Simulation summary

Calculations on NbN (10-10) [P-6m2]/LiNbO2 (0001) [P63/mmc] with r2SCAN+rVV10 (remark: this method failed a lab check: work of separation) yield an interfacial work of separation of 1.31 J/m².
With r2SCAN+rVV10, we obtain for V2AlC (0001) [P63/mmc]/LaTaO4 (001) [P21/c] (remark: this method failed a lab check: work of separation) an interfacial work of separation of 1.83 J/m².
With r2SCAN+rVV10, we obtain for Na (110) [Im-3m]/FeAl3Si2 (001) [Pbcn], fit 2 an interfacial work of separation of 1.51 J/m², a minimum distance across the interface d_min of 3.05 Å and a contact potential difference of -1.70 eV.
Calculations on Mg3P2O8 (011) [P21/c]/BaCu2Se2 (001) [Pnma] with r2SCAN+rVV10 yield an interfacial work of separation of 0.502 J/m², a minimum distance across the interface d_min of 1.95 Å and an interface dipole (ID) of 0.0492 eV.
Calculations on NaCl (110) [Fm-3m]/ZnAl2S4 (110) [Fd-3m] with r2SCAN+rVV10 yield an interfacial work of separation of 0.472 J/m², a minimum distance across the interface d_min of 2.20 Å and an interface dipole (ID) of -0.628 eV.
With r2SCAN+rVV10, we obtain for P6/mmm TaB2(10-11) on P63/mmc Zr2InN(10-10), fit 3 an interfacial work of separation of 1.84 J/m², a minimum distance across the interface d_min of 2.44 Å and a contact potential difference of 0.724 eV.
Calculations on Er2O2Se (01-11) [P-3m1]/LiBr (100) [Fm-3m] with r2SCAN+rVV10 yield an interfacial work of separation of 0.840 J/m², a minimum distance across the interface d_min of 1.90 Å and an interface dipole (ID) of -0.359 eV.
Calculations on SrSnO3 (010) [Pnma]/Sr2TiO4 (001) [I4/mmm] with r2SCAN+rVV10 yield an interfacial work of separation of 2.88 J/m², a minimum distance across the interface d_min of 2.09 Å and an interface dipole (ID) of 2.28 eV.
Calculations on Au (111) [Fm-3m]/Si (111) [Fd-3m] with r2SCAN+rVV10 (remark: this method failed a lab check: work of separation) yield an interfacial work of separation of 2.67 J/m².
With r2SCAN+rVV10, we obtain for Cs2O (0001) [R-3m]/HfSe2 (0001) [P-3m1] an interfacial work of separation of 0.512 J/m², a minimum distance across the interface d_min of 3.48 Å and an interface dipole (ID) of -3.40 eV.
With r2SCAN+rVV10, we obtain for MgGeN2 (010) [Pna21]/AlN (11-20) [P63mc] an interfacial work of separation of 4.70 J/m², a minimum distance across the interface d_min of 1.85 Å and an interface dipole (ID) of -0.375 eV.
With r2SCAN+rVV10, we obtain for Co2MnGa (110) [Fm-3m]/Ge (110) [Fd-3m] (remark: this method failed a lab check: work of separation) an interfacial work of separation of 2.88 J/m².
With r2SCAN+rVV10, we obtain for P4/nmm TaMoN(001) on C2/m Sc2Si2O7(010) (remark: this method failed a lab check: work of separation) an interfacial work of separation of 1.76 J/m².
With r2SCAN+rVV10, we obtain for P63mc MgTe(11-20) on F-43m BN(110) an interfacial work of separation of 0.247 J/m², a minimum distance across the interface d_min of 2.28 Å and an interface dipole (ID) of 0.178 eV.
Calculations on C2/m Ni3Sn4(20-1) on Im-3m Fe(110), fit 2 with r2SCAN+rVV10 yield an interfacial work of separation of 3.64 J/m², a minimum distance across the interface d_min of 2.40 Å and a contact potential difference of -0.631 eV.
With r2SCAN+rVV10, we obtain for AlP (110) [F-43m]/Ba2BiSbO6 (10-11) [R-3] an interfacial work of separation of 0.826 J/m², a minimum distance across the interface d_min of 1.75 Å and an interface dipole (ID) of 1.96 eV.